Calculated properties

TS of the protolysis RhF6(g) + H2O2(g) → Rh(OOH)F5(g) + HF(g), quartet path / ωB97X-D3(BJ) / length of the breaking Rh–F bond 2.99 Å / order of the breaking rhodium-fluorine bond from Mayer analysis 0.07 / length of the breaking H–O bond 1.86 Å / order of the breaking hydrogen-oxygen bond from Mayer analysis 0.06 / length of the forming Rh–O bond 2.58 Å / Mayer bond order between the bond-forming Rh and O atoms 0.14